Sc₂BiSe (space group R3m), neutral selenium monovacancy (V_Se), 28-atom simulation cell, with respect to the elemental phases by vdW-DF3-opt2 (remark: doubtful: it includes the strain energy of another functional's geometry) -> formation energy 4.47 eV
InGeTe3 (space group P-31m), sheet, 4 layers by PBEsol+D3(BJ) -> computed band gap 0.49 eV
Au₆Ag₁₅Zn₁₀Ni₂ (space group Cm), dopants on nearby sites by r²SCAN+rVV10 (remark: doubtful: it includes the strain energy of another functional's geometry) -> interaction energy of the pair (negative for attraction) 0.231 eV
Co₅Pd₄Ni₃ (space group Cm), neutral cobalt monovacancy (V_Co) (next to 6 Co, 1 Ni and 5 Pd), 36-atom simulation cell, with respect to the elemental phases by r²SCAN (remark: doubtful: it includes the strain energy of another functional's geometry) -> formation energy 1.08 eV
CoPtZn2 (space group P4/mmm), neutral Zn-on-Co antisite, 32-atom cell by r²SCAN -> mean outward shift of the defect site's first shell of neighbours 0.025 Å, largest shift of a host atom 0.052 Å
Ni₉ZnSb₂ (space group P4/mmm) by N12 -> density of states within about 0.4 eV of the Fermi level 0.862 states/eV per atom, spin polarisation near the Fermi level -4.53 %, largest spin moment on one atom 0.123 μB
LaRhSb₂ (space group C2/m), nickel replacing rhodium (Ni_Rh), site fraction 1/8 by SevenNet-l3i5 (machine-learned potential) -> substitution energy 0.45 eV
HfNiAl (space group P-62m), neutral Ni vacancy (6-fold site), 27-atom cell, from the pure elements by PET-OMat-S (machine-learned potential) -> formation energy 1.52 eV
ordered In₀.₆₂₅Ga₀.₃₇₅Te (space group I4/mmm), neutral indium monovacancy (V_In) (site 1 of 2), 32-atom simulation cell, with respect to the elemental phases by r²SCAN -> formation energy 0.47 eV
MgLaCu₂Al (space group I4̄m2) by HSEsol -> density of states within about 0.2 eV of the Fermi level 0.664 states/eV per atom
Sr2Pd4Sn3As (space group P-4m2), Au substituting for Pd (site 3 of 3), 1 in 16 by vdW-DF-cx -> density of states within about 0.4 eV of the Fermi level 0.477 states/eV per atom
Sr2FeO3F (space group I4mm) by HSE06 -> lattice constant a 3.873 Å, lattice constant c 12.98 Å